Calculated properties

AgSbTeSe (I$\bar{4}$m2); LDA (remark: doubtful: it includes the strain energy of another functional's geometry); energy relative to the composition-weighted average of AgSbTe$_{2}$ and AgSbSe$_{2}$ in their P4/mmm forms: 20.45 meV atom⁻¹
Ag$_{2}$Sb$_{2}$Te$_{3}$Se (I4/mmm); PBEsol (remark: doubtful: the cell and its end members may not have kept one structure); energy relative to the composition-weighted average of AgSbTe$_{2}$ and AgSbSe$_{2}$ in their P4/mmm forms: 5.364 meV atom⁻¹